According to PET-OMAD-S (machine-learned potential), moissanite-6H (SiC) (relaxed from P63mc polymorph 1) has a lattice thermal conductivity across the c axis at 300 K of 406.0 W/(m K). When SiC (P63mc) is measured, the thermal conductivity is 4.9 W/(cm K) (6H, single crystal, in the basal plane, 300 K, n-type, N impurity 1e17 per cm3, longitudinal heat flow).